DFT results

RuRh (P4/mmm) / LDA (VWN) / density of states within about 0.4 eV of the Fermi level: 1.079 states/eV per atom
aurostibite (AuSb2) / r2SCAN / density of states within about 0.4 eV of the Fermi level: 0.394 states/eV per atom
W2MoVS8 (P3m1), Sb substituting for S (site 6 of 8), 3.12% Sb / r2SCAN+rVV10 / density of states within about 0.4 eV of the Fermi level: 0.196 states/eV per atom / spin polarisation near the Fermi level: -25.93 % / net spin moment of the cell: 3.728 μB / largest spin moment on one atom: 0.960 μB
NbWSe3Te (P3m1) / PBE (remark: doubtful) / density of states within about 0.4 eV of the Fermi level: 0.449 states/eV per atom